Calculated properties

[r²SCAN] PtNiGeSi (Pm): mean distance from the Ni site to its 10 nearest neighbours = 2.573 Å
[GGA-PBEsol] NiPt2PdSi4 (Pm): mean distance from the Ni site to its 10 nearest neighbours = 2.564 Å